DFT results

- TaVP2O10 (Cm, no. 8): WC (remark: doubtful: it includes the strain energy of another functional's geometry) E_mix (ref. VPO5 and TaPO5, both C2/m) 11.43 meV per atom